{"compound": "zinc-blende ZnTe(100)/tetragonal CdSnP₂(100) junction, coincidence cell 3", "method": "r2SCAN+rVV10 with dielectric-dependent hybrid r2SCAN band edges", "remark": "not checked against measurements", "valence offset (film less substrate) [eV]": 0.39, "conduction offset (film less substrate) [eV]": 1.40}
{"compound": "tetragonal PbTiO₃(100) covered by tetragonal Ni₃P(110)", "method": "r2SCAN+rVV10", "remark": "this method failed a lab check: work of separation", "work of separation [J/m²]": 1.16}
{"compound": "ScAg₄ contact to Ge(001)", "method": "r2SCAN with HSE06 band edges", "remark": "this method failed its lab check", "electron barrier [eV]": 0.31, "hole barrier [eV]": 0.35}
{"compound": "MoTeS on MoSSe", "method": "r2SCAN+rVV10 with HSE06 band edges", "remark": "this method failed a lab check: barrier for holes", "hole barrier from the lower sheet into the upper [eV]": 0.590}
{"compound": "cubic YN(100) covered by rhombohedral BaTiF₆(11-20)", "method": "r2SCAN+rVV10", "work of separation [J/m²]": 0.66, "shortest distance across [Å]": 2.40, "interface dipole [eV]": 0.82}
{"compound": "MoSi₂ contact to AlP(001)", "method": "r2SCAN with HSE06 band edges", "remark": "this method failed a lab check: a barrier's change between two contacts on one III–V crystal; this method failed a lab check: a barrier's change between two nitrides or other such compounds on Si or Ge", "electron barrier [eV]": 0.73, "hole barrier [eV]": 1.52}
{"compound": "Au₅Sn contact to AlN(000-1)", "method": "r2SCAN with HSE06 band edges", "remark": "this method failed its lab check", "electron barrier [eV]": 3.20, "hole barrier [eV]": 2.41}
{"compound": "amorphous Si₀.₉Zn₀.₁O₁.₉ on top of MoS₂ monolayer", "method": "DFT-r2SCAN", "remark": "a learned potential made the glass; this method failed its lab check", "insulator density [g/cm³]": 2.321, "insulator's optical permittivity": 2.149}
{"compound": "cubic LaMg₂(100) on top of pyrite-type RuSe₂(100)", "method": "r2SCAN+rVV10 with HSE06 band edges", "remark": "this method failed a lab check: a barrier's change between two metals on one substrate", "electron barrier [eV]": 0.13, "hole barrier [eV]": 1.10}
{"compound": "PbHfO3/LaInO3 on LaInO3(001)", "method": "a dielectric-dependent hybrid with spin–orbit coupling", "hole barrier from the first layer into the second [eV]": 0.651, "calculated first layer's gap [eV]": 3.333, "calculated second layer's gap [eV]": 4.780}
{"compound": "TiS₃ monolayer contacted by Sb(01-12)", "method": "r2SCAN+rVV10", "unrelaxed work of separation [J/m²]": 0.370, "spacing [Å]": 3.398, "work function of the contact [eV]": 4.341, "change of vacuum level on adding the sheet [eV]": 0.668}
{"compound": "MgEr contact to SiGe(001)", "method": "DFT-r2SCAN", "interface energy [J/m²]": -1.66}
{"compound": "tetragonal CdZnTe₂(100) [zincblende (110)]/fluorite CaF₂(110) junction", "method": "r2SCAN+rVV10 with HSE06 band edges", "valence offset (film less substrate) [eV]": 4.62, "conduction offset (film less substrate) [eV]": -3.34}
{"compound": "amorphous Be₀.₆Ga₀.₄O₁.₂ on top of 4H-SiC", "method": "r2SCAN with hybrid band edges", "remark": "a learned potential made the glass; this method failed a lab check: barrier for electrons", "electron barrier [eV]": 0.323}
{"compound": "amorphous La₀.₉B₀.₁O₁.₅ on top of GaN", "method": "r2SCAN with hybrid band edges", "remark": "a learned potential made the glass", "hole barrier [eV]": 0.414}
{"compound": "tetragonal ZrO₂(001) covered by monoclinic Sb₂AsS₂(20-1)", "method": "r2SCAN+rVV10", "work of separation [J/m²]": 0.36, "shortest distance across [Å]": 2.84, "interface dipole [eV]": -0.04}
{"compound": "cubic TiC(100) covered by tetragonal MgF₂(100)", "method": "r2SCAN+rVV10", "remark": "this method missed its lab check", "electronic permittivity of the film along the normal": 1.96}
{"compound": "crystalline V₃AlN₄ on an amorphous Al₂O₃ substrate, with 4.5 interfacial O atoms per nm²", "method": "r2SCAN with HSE06 band edges", "remark": "a learned potential made the glass; doubtful", "hole barrier [eV]": 2.836}
{"compound": "cubic SrTiO₃(110) covered by rhombohedral La₂GeI₂(0001)", "method": "r2SCAN+rVV10", "work of separation [J/m²]": 0.27, "shortest distance across [Å]": 3.33, "interface dipole [eV]": -0.15}
{"compound": "cubic InAs(110)/chalcopyrite CuAlTe₂(110) junction", "method": "r2SCAN+rVV10 with dielectric-dependent hybrid r2SCAN band edges", "remark": "this method missed its lab check", "conduction offset (film less substrate) [eV]": -1.90}
{"compound": "Ga in place of Ge or Si at the interface of CoSi2(001) on Si0.5Ge0.5(001)", "system": "1.62×10¹⁴ per cm²", "method": "DFT-r2SCAN", "remark": "another sort of site lies lower; the contact is strongly strained; an idealized interface; this method failed its lab check", "energy relative to the main interface site (in place of Ge, in the first atomic layer of Si0.5Ge0.5) [eV]": 0.26, "energy relative to the main interface site (in place of Si, in the second atomic layer of CoSi2) [eV]": 0.00, "energy relative to the main interface site (in place of Co, in the interior of CoSi2) [eV]": 0.37, "energy relative to the main interface site (in place of Si, in the interior of CoSi2) [eV]": 0.60}
{"compound": "Fm-3m Ir2P(100) on F-43m ZnTe(100)", "method": "r2SCAN+rVV10 with HSE06 band edges", "remark": "this method failed a lab check: a barrier's change between two metals on one substrate", "electron barrier [eV]": 1.83, "hole barrier [eV]": 0.21}
{"compound": "Al0.25Ga0.75As0.9375P0.0625/GaAs0.3125P0.6875 on GaAs(001)", "method": "HSE06 with spin–orbit coupling", "electron barrier from the first layer into the second [eV]": -0.027, "hole barrier from the first layer into the second [eV]": 0.011, "calculated first layer's gap [eV]": 1.672, "calculated second layer's gap [eV]": 1.656}
{"compound": "I-42d ZnGeAs2(100) on P-4m2 AlInAs2(001) [zincblende (100)], fit 3", "method": "r2SCAN+rVV10", "remark": "not checked against measurements", "valence offset (film less substrate) [eV]": 0.36, "conduction offset (film less substrate) [eV]": -0.18}